{"formula": "Ge2Si3", "sg": "C2/m", "case": "-1% biaxial strain in the (001) plane", "xc": "r²SCAN", "hole eff. mass (directional harmonic avg.) [m0]": 0.178, "strain energy E_s [meV atom⁻¹]": 2.706, "average in-plane normal stress (+ tensile, − compressive) [GPa]": -1.962}
{"formula": "InGaSTe", "sg": "Pmn2_1", "xc": "RPBE", "hole eff. mass (directional harmonic avg.) [m0]": 0.368}
{"formula": "RbAlPBr", "sg": "Cc", "case": "+1.5% biaxial strain in the (100) plane, other dimensions held", "xc": "vdW-DF-C09", "hole eff. mass (directional harmonic avg.) [m0]": 1.826, "strain energy E_s [meV atom⁻¹]": 2.157, "average in-plane normal stress (+ tensile, − compressive) [GPa]": 0.732}
{"formula": "anatase-type tin dioxide", "sg": "I4_1/amd", "case": "(001) biaxial strain, ε_∥ = +2.4%, ε_⊥ = 0", "xc": "revPBE+D3(BJ)", "remark": "doubtful", "hole eff. mass (directional harmonic avg.) [m0]": 2.993}
{"formula": "Sr2ZnS3", "sg": "Pnma", "xc": "PBE", "hole eff. mass (directional harmonic avg.) [m0]": 0.633}
{"formula": "In2GeSiO7", "sg": "Cm", "case": "-1% (010) biaxial strain", "xc": "PBEsol", "remark": "doubtful", "hole eff. mass (directional harmonic avg.) [m0]": 2.147}
{"formula": "Pb3MgS4", "sg": "R-3m", "xc": "LDA", "remark": "doubtful: the gap is so narrow that the bands may be inverted", "hole eff. mass (directional harmonic avg.) [m0]": 0.165}
{"formula": "BeZnS2", "sg": "R3m", "case": "+2% (0001) biaxial strain", "xc": "PBE+U", "hole eff. mass (directional harmonic avg.) [m0]": 0.497, "strain energy E_s [meV atom⁻¹]": 6.554, "average in-plane normal stress (+ tensile, − compressive) [GPa]": 3.123}
{"formula": "Sn2S3Se", "sg": "P3m1", "case": "(0001) biaxial strain, ε_∥ = +1%, ε_⊥ = 0", "xc": "optB88-vdW", "hole eff. mass (directional harmonic avg.) [m0]": 0.463, "strain energy E_s [meV atom⁻¹]": 2.090, "average in-plane normal stress (+ tensile, − compressive) [GPa]": 1.323}
{"formula": "Ti2ZrO6", "sg": "Immm", "case": "on the lattice of Hf2ZrO6", "xc": "r²SCAN", "remark": "doubtful", "hole eff. mass (directional harmonic avg.) [m0]": 0.637}
{"formula": "zinc-blende gallium nitride", "sg": "F-43m", "observed": "GaN (hexagonal, P63mc): hole mass 0.6 m_e (298 K)", "xc": "PBE", "hole eff. mass (directional harmonic avg.) [m0]": 0.361}
{"formula": "Al2InGaO6", "sg": "P-6m2", "case": "under an applied pressure of 6 GPa", "xc": "PBEsol", "remark": "doubtful", "hole eff. mass (directional harmonic avg.) [m0]": 1.652}